InGaZnO4 (R3m) with Al on 4% of the Zn sites (4.9×10²⁰ cm⁻³), crystal with Ga and Zn in separate layers, periodic array of neutral dopants, at the undoped r2SCAN lattice, no spin-orbit coupling by r²SCAN (remark: not checked against measurements) → Fermi level relative to the conduction band minimum in the rigid-band model of the undoped host with the same number of electrons 0.788 eV, DOS at the Fermi level in the rigid-band approximation (undoped host, same electron density) 1.1e+21 per eV per cm³
F-43m phase of InP with Se-for-P substitution at 6.25% of the P positions (doping level 1.2×10²¹ cm⁻³), without spin-orbit coupling, r2SCAN+rVV10 cell size and shape kept as before doping, periodically spaced neutral dopants by HSE06 on r²SCAN geometries (remark: not checked against measurements; the sampled k-points may miss some valleys) → E_F − E_C 1.100 eV
Ge (Fd-3m) with Sb on 0.463% of the Ge sites (2.0×10²⁰ cm⁻³), periodic array of neutral dopants, at the undoped r2SCAN lattice, no spin-orbit coupling, conduction band edge taken at L by TASK on r²SCAN geometries (remark: not checked against measurements; the sampled k-points may miss some valleys) → E_F − E_C 0.199 eV
3C-SiC (F-43m) with As on 0.926% of the Si sites (4.5×10²⁰ cm⁻³), periodic array of neutral dopants, at the undoped r2SCAN lattice, no spin-orbit coupling by LAK on r²SCAN geometries (remark: not checked against measurements) → Fermi level relative to the conduction band minimum of the undoped host at the same electron concentration with a jellium background 0.296 eV
SiC (polytype 4H, P63mc) with 3.8×10²⁰ cm⁻³ of Sb impurities at 0.781% occupancy of the Si sublattice, neutral dopant in a periodic supercell, hexagonal site with 4 C neighbors, undoped r2SCAN lattice parameters, 3m site symmetry, without SOC by TASK on r²SCAN geometries (remark: not checked against measurements; another form is close in energy, and other methods may prefer it) → Fermi level relative to the conduction band minimum of the undoped host at the same electron concentration with a jellium background 0.246 eV
ZnO (hexagonal, P63mc) with 2.78% Ti occupancy on the Zn site (1.2×10²¹ cm⁻³), neutral dopants arranged periodically, fixed undoped r2SCAN cell, without spin-orbit interaction by LAK on r²SCAN geometries (remark: not checked against measurements) → Fermi level relative to the conduction band minimum of the undoped host at the same electron concentration with a jellium background 1.653 eV
ZnO (P63mc) with H on 6.25% of the O sites (2.6×10²¹ cm⁻³), periodic array of neutral dopants, at the undoped r2SCAN lattice, site symmetry 3m, no spin-orbit coupling by LAK on r²SCAN geometries (remark: not checked against measurements; another form is close in energy, and other methods may prefer it) → Fermi level relative to the conduction band minimum of the undoped host at the same electron concentration with a jellium background 1.746 eV
SiGe (F-43m) with P replacing 0.926% of the Ge atoms (2.2×10²⁰ cm⁻³), chemically ordered alloy, periodic neutral impurities, r2SCAN lattice of the undoped host, spin-orbit coupling neglected by LAK on r²SCAN geometries (remark: not checked against measurements) → E_F − E_C 0.098 eV
GaAs (F-43m) with S on 3.12% of the As sites (6.9×10²⁰ cm⁻³), periodic array of neutral dopants, at the undoped r2SCAN lattice, no spin-orbit coupling by HSE06 on r²SCAN geometries (remark: not checked against measurements; the sampled k-points may miss some valleys) → Fermi level relative to the conduction band minimum of the undoped host at the same electron concentration with a jellium background 0.732 eV
ZnO (P63mc) with Lu on 2.78% of the Zn sites (1.2×10²¹ cm⁻³), periodic array of neutral dopants, at the undoped r2SCAN lattice, no spin-orbit coupling by LAK on r²SCAN geometries (remark: not checked against measurements) → Fermi level relative to the conduction band minimum of the undoped host at the same electron concentration with a jellium background 1.185 eV
Nb-doped InGaZnO4 (R3m, 25% of Zn sites substituted, 3.1×10²¹ cm⁻³), Ga/Zn layer-ordered crystal, periodic neutral dopants, pristine r2SCAN cell, no SOC by TASK on r²SCAN geometries (remark: not checked against measurements) → E_F − E_C 1.875 eV
chlorine-doped SnO2 (space group P42/mnm) with 3.12% of the oxygen substituted (1.7×10²¹ dopant atoms/cm³), periodic neutral dopants on C_2v sites, pristine r2SCAN cell, no SOC by HSE06 on r²SCAN geometries (remark: not checked against measurements; another form is close in energy, and other methods may prefer it) → Fermi level relative to the conduction band minimum of the undoped host at the same electron concentration with a jellium background 1.672 eV
Si3Ge (P-4m2) with As on 2.08% of the Si sites (7.5×10²⁰ cm⁻³), ordered alloy, periodic array of neutral dopants, site beside 2 Si and 2 Ge, at the undoped r2SCAN lattice, site symmetry mm2, no spin-orbit coupling by TASK on r²SCAN geometries (remark: not checked against measurements; another form is close in energy, and other methods may prefer it; the sampled k-points may miss some valleys) → E_F − E_C 0.427 eV
SiGe (F-43m) with Bi replacing 1.56% of the Ge atoms (3.7×10²⁰ cm⁻³), chemically ordered alloy, periodic neutral impurities, r2SCAN lattice of the undoped host, spin-orbit coupling neglected by r²SCAN (remark: not checked against measurements) → E_F − E_C 0.130 eV
Si3Ge:P (host space group P-4m2, [P] = 1.9×10²⁰ cm⁻³, 1.56% of Ge sites), chemically ordered alloy, periodic neutral impurities, r2SCAN lattice of the undoped host, spin-orbit coupling neglected by LAK on r²SCAN geometries (remark: not checked against measurements; the sampled k-points may miss some valleys) → Fermi level relative to the conduction band minimum of the undoped host at the same electron concentration with a jellium background 0.200 eV
ZnO (hexagonal, P63mc) with 2.78% H occupancy on the O site (1.2×10²¹ cm⁻³), periodic doping, neutral charge state, lattice vectors held at pristine r2SCAN values, 3m symmetry at the dopant, SOC off by r²SCAN (remark: not checked against measurements; another form is close in energy, and other methods may prefer it) → Fermi level relative to the conduction band minimum in the rigid-band model of the undoped host with the same number of electrons 1.216 eV, DOS at the Fermi level in the rigid-band approximation (undoped host, same electron density) 2e+21 per eV per cm³
H-substituted ZnO (P63mc, O-site dopant fraction 2.08%, dopant density 8.8×10²⁰ cm⁻³), periodic doping, neutral charge state, lattice vectors held at pristine r2SCAN values, 3m symmetry at the dopant, SOC off by HSE06 on r²SCAN geometries (remark: not checked against measurements; another form is close in energy, and other methods may prefer it) → Fermi level relative to the conduction band minimum of the undoped host at the same electron concentration with a jellium background 1.038 eV
crystalline Si3Ge (P-4m2) with 3.8×10²⁰ cm⁻³ of As impurities at 3.12% Ge-site occupancy, chemically ordered alloy, periodic neutral impurities, r2SCAN lattice of the undoped host, spin-orbit coupling neglected by TASK on r²SCAN geometries (remark: not checked against measurements; the sampled k-points may miss some valleys) → Fermi level relative to the conduction band minimum of the undoped host at the same electron concentration with a jellium background 0.350 eV
In-substituted ZnO (P63mc, Zn-site dopant fraction 1.39%, dopant density 5.9×10²⁰ cm⁻³), neutral dopants arranged periodically, fixed undoped r2SCAN cell, without spin-orbit interaction by TASK on r²SCAN geometries (remark: not checked against measurements) → Fermi level relative to the conduction band minimum in the rigid-band model of the undoped host with the same number of electrons 0.789 eV, DOS at the Fermi level in the rigid-band approximation (undoped host, same electron density) 1.4e+21 per eV per cm³
ZnO (hexagonal, P63mc) with 6.25% Y occupancy on the Zn site (2.6×10²¹ cm⁻³), neutral dopants arranged periodically, fixed undoped r2SCAN cell, without spin-orbit interaction by LAK on r²SCAN geometries (remark: not checked against measurements) → Fermi level relative to the conduction band minimum of the undoped host at the same electron concentration with a jellium background 1.746 eV
In2O3 (Ia-3) with F on 4.17% of the O sites (1.9×10²¹ cm⁻³), periodic array of neutral dopants, at the undoped r2SCAN lattice, no spin-orbit coupling by r²SCAN (remark: not checked against measurements) → E_F − E_C 1.688 eV
P63mc 4H-SiC with 2.78% As occupancy of the C sublattice (1.3×10²¹ cm⁻³), neutral dopant in a periodic supercell, hexagonal site with 4 Si neighbors, undoped r2SCAN lattice parameters, 3m site symmetry, without SOC by HSE06 on r²SCAN geometries (remark: not checked against measurements; another form is close in energy, and other methods may prefer it) → E_F − E_C 0.342 eV
Si3Ge (P-4m2) at a substitutional Bi doping level of 1.5×10²¹/cm³ (12.5% of Ge positions), chemically ordered alloy, periodic neutral impurities, r2SCAN lattice of the undoped host, spin-orbit coupling neglected by r²SCAN (remark: not checked against measurements; the Fermi level is uncertain; the sampled k-points may miss some valleys) → E_F − E_C 0.724 eV
heavily zirconium-doped β-Ga2O3 (C2/m) with dopants occupying 4.17% of the gallium sites (1.6×10²¹ atoms/cm³), periodically repeated neutral dopants, site with 6 O neighbors and point symmetry m, r2SCAN lattice constants of the pristine host, no SOC by TASK on r²SCAN geometries (remark: not checked against measurements) → Fermi level relative to the conduction band minimum of the undoped host at the same electron concentration with a jellium background 1.288 eV